Calculated properties

Within r2SCAN, Au1 Ca4 In1 N2 in Amm2, no. 38 is found to have a n(Au 5d) per atom summed over filled states of 9.8, a gold 5d band centre (filled states only, Fermi level at zero) of -4.49 eV, a n(In 5s) per atom summed over filled states of 1.6, an indium 5s band centre (filled states only, Fermi level at zero) of -5.43 eV, a n(In 5p) per atom summed over filled states of 2.6 and an indium 5p band centre (filled states only, Fermi level at zero) of -2.04 eV.
Sb9 V6 Zr2 in P4/nmm, no. 129 was studied in r2SCAN, where its n(Sb 5p) per atom summed over filled states equals 3.5 and its antimony 5p band centre (filled states only, Fermi level at zero) equals -3.31 eV.
Within r2SCAN, La5Pd2As in I4/mcm is found to have a n(La 5d) per atom summed over filled states of 2.1, a lanthanum 5d band centre (filled states only, Fermi level at zero) of -1.81 eV, a n(La 4f) per atom summed over filled states of 0.2, a lanthanum 4f band centre (filled states only, Fermi level at zero) of -1.73 eV, a n(Pd 4d) per atom summed over filled states of 9.1 and a palladium 4d band centre (filled states only, Fermi level at zero) of -3.56 eV.
Within r2SCAN, Co2 Zn1 Zr8 in C2/m, no. 12 is found to have a n(Zr 4d) per atom summed over filled states of 3.2, a zirconium 4d band centre (filled states only, Fermi level at zero) of -1.79 eV, a n(Co 3d) per atom summed over filled states of 7.9, a cobalt 3d band centre (filled states only, Fermi level at zero) of -1.98 eV, a n(Zn 3d) per atom summed over filled states of 9.9 and a zinc 3d band centre (filled states only, Fermi level at zero) of -7.39 eV.
Cs1 I4 La1 in Cmc21, no. 36 was studied in r2SCAN+rVV10, where its n(Cs 5p) per atom summed over filled states equals 6.0, its band center ε_5p − E_VBM of occupied Cs states equals -7.18 eV, its n(La 5d) per atom summed over filled states equals 1.8, its n(La 4f) per atom summed over filled states equals 0.2, its band center ε_4f − E_VBM of occupied La states equals -0.80 eV and its n(I 5p) per atom summed over filled states equals 5.4.
Gd1 Ni1 Sn1 in Pnma, no. 62 was studied in r2SCAN, where its n(Sn 5s) per atom summed over filled states equals 1.3, its tin 5s band centre (filled states only, Fermi level at zero) equals -7.75 eV, its n(Sn 5p) per atom summed over filled states equals 3.1 and its tin 5p band centre (filled states only, Fermi level at zero) equals -2.57 eV.
Within r2SCAN, La3Ni2Ru2P4 in P-3m1 is found to have a n(La 5d) per atom summed over filled states of 2.2, a lanthanum 5d band centre (filled states only, Fermi level at zero) of -2.70 eV, a n(La 4f) per atom summed over filled states of 0.2, a lanthanum 4f band centre (filled states only, Fermi level at zero) of -1.95 eV, a n(Ni 3d) per atom summed over filled states of 8.9 and a nickel 3d band centre (filled states only, Fermi level at zero) of -1.91 eV.
C16H12N2S2 in P21/m, no. 11 was studied in r2SCAN+rVV10, where its n(S 3p) per atom summed over filled states equals 3.9 and its band center ε_3p − E_VBM of occupied S states equals -3.13 eV.
Within r2SCAN+rVV10, C13H11N3O2S in P-1, no. 2 is found to have a n(C 2p) per atom summed over filled states of 2.9, a band center ε_2p − E_VBM of occupied C states of -4.44 eV, a n(H 1s) per atom summed over filled states of 0.7, a band center ε_1s − E_VBM of occupied H states of -5.31 eV, a n(O 2p) per atom summed over filled states of 4.8 and a band center ε_2p − E_VBM of occupied O states of -3.74 eV.
SrAu5In2 in Immm was studied in r2SCAN, where its n(Au 5d) per atom summed over filled states equals 9.7, its gold 5d band centre (filled states only, Fermi level at zero) equals -4.52 eV, its n(In 5s) per atom summed over filled states equals 1.4, its indium 5s band centre (filled states only, Fermi level at zero) equals -5.58 eV, its n(In 5p) per atom summed over filled states equals 2.3 and its indium 5p band centre (filled states only, Fermi level at zero) equals -3.24 eV.
Co2 Cu1 Hf4 Ir1 in R-3m, no. 166 was studied in r2SCAN, where its n(Hf 5d) per atom summed over filled states equals 3.1, its hafnium 5d band centre (filled states only, Fermi level at zero) equals -2.74 eV, its n(Co 3d) per atom summed over filled states equals 7.7, its cobalt 3d band centre (filled states only, Fermi level at zero) equals -2.48 eV, its n(Ir 5d) per atom summed over filled states equals 7.9 and its iridium 5d band centre (filled states only, Fermi level at zero) equals -3.79 eV.
Within r2SCAN+rVV10, In1 Sb2 Se6 Tl3 in C2/m, no. 12 is found to have a n(Tl 6s) per atom summed over filled states of 1.9, a band center ε_6s − E_VBM of occupied Tl states of -4.83 eV, a n(Tl 6p) per atom summed over filled states of 1.0, a n(In 5s) per atom summed over filled states of 1.0, a band center ε_5s − E_VBM of occupied In states of -6.09 eV and a n(In 5p) per atom summed over filled states of 1.6.
O6 Ru1 Sr2 Ti1 in I4/m, no. 87 was studied in r2SCAN, where its n(Ti 3d) per atom summed over filled states equals 2.1, its titanium 3d band centre (filled states only, Fermi level at zero) equals -4.99 eV, its n(Ru 4d) per atom summed over filled states equals 5.8, its ruthenium 4d band centre (filled states only, Fermi level at zero) equals -4.37 eV, its n(O 2p) per atom summed over filled states equals 5.0 and its oxygen 2p band centre (filled states only, Fermi level at zero) equals -4.31 eV.
Within r2SCAN+rVV10, C7H14N4OS in P-1, no. 2 is found to have a n(N 2p) per atom summed over filled states of 3.4, a band center ε_2p − E_VBM of occupied N states of -5.34 eV, a n(S 3p) per atom summed over filled states of 4.4 and a band center ε_3p − E_VBM of occupied S states of -1.15 eV.
S6 Sc3 Y1 in P21/m, no. 11 was studied in r2SCAN, where its n(Y 4d) per atom summed over filled states equals 1.8, its n(Sc 3d) per atom summed over filled states equals 1.6, its n(S 3p) per atom summed over filled states equals 4.8 and its band center ε_3p − E_VBM of occupied S states equals -2.61 eV.
Within r2SCAN, As1 Pd6 Sn2 in P-62m, no. 189 is found to have a n(Pd 4d) per atom summed over filled states of 9.3, a palladium 4d band centre (filled states only, Fermi level at zero) of -3.49 eV, a n(Sn 5s) per atom summed over filled states of 1.4, a tin 5s band centre (filled states only, Fermi level at zero) of -8.44 eV, a n(Sn 5p) per atom summed over filled states of 2.6 and a tin 5p band centre (filled states only, Fermi level at zero) of -4.15 eV.
Within r2SCAN, Ru4 Sc11 in Fm-3m, no. 225 is found to have a n(Sc 3d) per atom summed over filled states of 1.8, a scandium 3d band centre (filled states only, Fermi level at zero) of -1.47 eV, a n(Ru 4d) per atom summed over filled states of 7.6 and a ruthenium 4d band centre (filled states only, Fermi level at zero) of -1.99 eV.
Within r2SCAN, Co1 P1 Y1 in I41md, no. 109 is found to have a n(Y 4d) per atom summed over filled states of 2.2, an yttrium 4d band centre (filled states only, Fermi level at zero) of -2.84 eV, a n(Co 3d) per atom summed over filled states of 8.0, a cobalt 3d band centre (filled states only, Fermi level at zero) of -1.69 eV, a n(P 3p) per atom summed over filled states of 3.9 and a phosphorus 3p band centre (filled states only, Fermi level at zero) of -4.11 eV.
Within r2SCAN, Ni4 Pa3 Si4 in Immm, no. 71 is found to have a n(Pa 6d) per atom summed over filled states of 3.4, a protactinium 6d band centre (filled states only, Fermi level at zero) of -3.02 eV, a n(Pa 5f) per atom summed over filled states of 1.5, a protactinium 5f band centre (filled states only, Fermi level at zero) of -1.43 eV, a n(Ni 3d) per atom summed over filled states of 8.8 and a nickel 3d band centre (filled states only, Fermi level at zero) of -2.58 eV.
Mo2 Ta1 W1 in Imm2, no. 44 was studied in r2SCAN, where its n(Ta 5d) per atom summed over filled states equals 3.9, its tantalum 5d band centre (filled states only, Fermi level at zero) equals -2.53 eV, its n(W 5d) per atom summed over filled states equals 4.9, its tungsten 5d band centre (filled states only, Fermi level at zero) equals -2.67 eV, its n(Mo 4d) per atom summed over filled states equals 5.2 and its molybdenum 4d band centre (filled states only, Fermi level at zero) equals -2.60 eV.
potassium sodium hexafluorosilicate (KNaSiF6) in Pnma, no. 62 was studied in r2SCAN, where its n(K 3p) per atom summed over filled states equals 6.0, its band center ε_3p − E_VBM of occupied K states equals -8.89 eV, its n(Si 3p) per atom summed over filled states equals 0.6, its band center ε_3p − E_VBM of occupied Si states equals -3.87 eV, its n(F 2p) per atom summed over filled states equals 5.7 and its band center ε_2p − E_VBM of occupied F states equals -1.77 eV.
Within r2SCAN+rVV10, Cr1 Ge1 S3 in P21/m, no. 11 is found to have a n(Cr 3d) per atom summed over filled states of 4.7, a band center ε_3d − E_VBM of occupied Cr states of -2.65 eV, a n(Ge 4s) per atom summed over filled states of 1.5, a band center ε_4s − E_VBM of occupied Ge states of -8.25 eV, a n(Ge 4p) per atom summed over filled states of 2.1 and a n(S 3p) per atom summed over filled states of 4.5.
Within r2SCAN, Na5 O6 Os1 in C2/m, no. 12 is found to have a n(Os 5d) per atom summed over filled states of 4.8, a band center ε_5d − E_VBM of occupied Os states of -6.25 eV, a n(O 2p) per atom summed over filled states of 5.0 and a band center ε_2p − E_VBM of occupied O states of -3.24 eV.
Within r2SCAN, Sc3RuRh2Si3 in Amm2 is found to have a n(Si 3p) per atom summed over filled states of 3.0 and a silicon 3p band centre (filled states only, Fermi level at zero) of -3.20 eV.
Within r2SCAN, As5 Ca3 Rh6 in Pmmn, no. 59 is found to have a n(Rh 4d) per atom summed over filled states of 8.4, a rhodium 4d band centre (filled states only, Fermi level at zero) of -2.96 eV, a n(As 4s) per atom summed over filled states of 1.6, an arsenic 4s band centre (filled states only, Fermi level at zero) of -12.12 eV, a n(As 4p) per atom summed over filled states of 3.7 and an arsenic 4p band centre (filled states only, Fermi level at zero) of -4.41 eV.
Br6 Cs1 In1 U1 in P-31c, no. 163 was studied in r2SCAN+U, where its n(U 5f) per atom summed over filled states equals 2.8, its band center ε_5f − E_VBM of occupied U states equals -1.04 eV, its n(Br 4p) per atom summed over filled states equals 5.3 and its band center ε_4p − E_VBM of occupied Br states equals -2.19 eV.
As1 Bi1 Sc4 Se2 in P2/m, no. 10 was studied in r2SCAN, where its n(As 4s) per atom summed over filled states equals 1.6, its arsenic 4s band centre (filled states only, Fermi level at zero) equals -11.53 eV, its n(As 4p) per atom summed over filled states equals 4.1, its arsenic 4p band centre (filled states only, Fermi level at zero) equals -3.43 eV, its n(Se 4p) per atom summed over filled states equals 4.8 and its selenium 4p band centre (filled states only, Fermi level at zero) equals -4.93 eV.
Within r2SCAN, MnPtRhO6 in P-31c is found to have a n(O 2p) per atom summed over filled states of 4.8 and an oxygen 2p band centre (filled states only, Fermi level at zero) of -4.34 eV.
Nb2 Si5 W4 in Ibam, no. 72 was studied in r2SCAN, where its n(Nb 4d) per atom summed over filled states equals 4.4, its niobium 4d band centre (filled states only, Fermi level at zero) equals -2.91 eV, its n(W 5d) per atom summed over filled states equals 5.3, its tungsten 5d band centre (filled states only, Fermi level at zero) equals -3.38 eV, its n(Si 3p) per atom summed over filled states equals 2.8 and its silicon 3p band centre (filled states only, Fermi level at zero) equals -4.70 eV.
Within r2SCAN+U, lanthanum orthoferrite (LaFeO3) in P4mm, no. 99 is found to have a n(O 2p) per atom summed over filled states of 5.0 and a band center ε_2p − E_VBM of occupied O states of -2.89 eV.
Within r2SCAN, Mg3Pd2Zn7 in R-3m is found to have a n(Pd 4d) per atom summed over filled states of 9.6, a palladium 4d band centre (filled states only, Fermi level at zero) of -3.11 eV, a n(Zn 3d) per atom summed over filled states of 10 and a zinc 3d band centre (filled states only, Fermi level at zero) of -7.69 eV.
Within r2SCAN, NpSiH in Cmcm is found to have a n(Np 6d) per atom summed over filled states of 2.4, a neptunium 6d band centre (filled states only, Fermi level at zero) of -3.68 eV, a n(Np 5f) per atom summed over filled states of 4.1, a neptunium 5f band centre (filled states only, Fermi level at zero) of -1.11 eV, a n(Si 3p) per atom summed over filled states of 2.7 and a silicon 3p band centre (filled states only, Fermi level at zero) of -3.28 eV.